CdI2-type CoBr₂
functional: BLYP
remark: it relaxed far from the starting structure
a: 3.868 angstrom
unit-cell parameter c: 10.699 angstrom
lab value: a = 3.728 Å (CdI2 type)